formula & system & method & remark & local moment on the N atom (charge 0, in its PAW sphere) [μB] \\
\hline
B-ditantalum pentoxide & N in an interstitial position & DFT (r2SCAN) & the spin is unsure; a lower state may be missing; this charge state isn't settled & 0.35 \\